formula & space group & measured & functional & result \\
\hline
Nb16V15O76(AsO4) & No. 8 & - & r2SCAN & mass density 3.25 g cm⁻³; energy above the convex hull of competing phases 1 meV/atom; atomization energy per atom 6.28 eV/atom \\
LiTiVO4 & No. 95 & - & r2SCAN+U & mass density 3.85 g cm⁻³; energy above the convex hull of competing phases -6 meV/atom \\
Ba2O(SO4) & C2/m & - & r2SCAN & mass density 4.54 g cm⁻³; energy above the convex hull of competing phases 28 meV/atom; atomization energy per atom 5.13 eV/atom \\
YbBi2 & Cmcm & - & r2SCAN+rVV10 & mass density 11.19 g cm⁻³; energy above the convex hull of competing phases -31 meV/atom; atomization energy per atom 3.10 eV/atom; density of states at the Fermi energy 0.53 per eV per atom \\
MgGa2GeN4 & No. 31 & - & r2SCAN & mass density 5.26 g cm⁻³; energy above the convex hull of competing phases 4 meV/atom; atomization energy per atom 4.49 eV/atom \\
SrRh4As2 & P42/mnm & - & r2SCAN & mass density 9.19 g cm⁻³; energy above the convex hull of competing phases 18 meV/atom; atomization energy per atom 4.84 eV/atom; density of states at the Fermi energy 0.56 per eV per atom \\
half-Heusler TiFeSb & - & - & r2SCAN & mass density 6.93 g cm⁻³; energy above the convex hull of competing phases 21 meV/atom; density of states at the Fermi energy 0.40 per eV per atom \\
Sr2MnMoO6 & No. 14 & Sr2MnMoO6 ((NH4)3FeF6 type, Fm-3m): density = 5.516 g/cm³ (X-ray density) & r2SCAN+U & mass density 5.46 g cm⁻³; energy above the convex hull of competing phases -14 meV/atom \\
Ni4GaGe & Pmc21 & - & r2SCAN & mass density 9.12 g cm⁻³; energy above the convex hull of competing phases -3 meV/atom; atomization energy per atom 4.53 eV/atom; density of states at the Fermi energy 0.36 per eV per atom \\
Sr9Ca17PbO27 & No. 160 & - & r2SCAN & mass density 4.32 g cm⁻³; energy above the convex hull of competing phases 34 meV/atom; atomization energy per atom 5.46 eV/atom \\
NbPt2Zn & No. 123 & - & r2SCAN & mass density 15.02 g cm⁻³; energy above the convex hull of competing phases -26 meV/atom; atomization energy per atom 5.52 eV/atom; density of states at the Fermi energy 0.32 per eV per atom \\
GdY3Fe4O12 & Pm & - & r2SCAN+U & mass density 6.14 g cm⁻³; energy above the convex hull of competing phases 1 meV/atom \\